{"compound": "diamond cubic silicon", "system": "titanium at a substitutional site, charge -1, spin 1/2, about D2d symmetry, nucleus: Si with 4 Si at 2.36 Å, 6.66 Å from the atom with the most spin, mean of 8 alike", "method": "PBEsol on HSE06 geometries", "remark": "sensitive to the k-mesh", "net unpaired spin inside the atomic Voronoi polyhedron [electrons]": 0.002}
{"compound": "4H-SiC", "space_group": "P63mc", "system": "interstitial O, 4H polytype, charge -1, spin 1/2, about Cs symmetry, nucleus: Si with 4 C at 1.87 to 1.89 Å, 2.73 Å from the atom with the most spin, mean of 2 alike", "method": "DFT-HSE06", "remark": "this charge is never the stable one; probably depends on the cell's size", "net unpaired spin inside the atomic Voronoi polyhedron [electrons]": 0.055, "N_s↑ − N_s↓ in the atom's PAW sphere [electrons]": 0.002, "p-projected spin magnetization within the atom's PAW sphere [electrons]": 0.004, "integrated d spin density inside the atomic PAW sphere [electrons]": 0.011}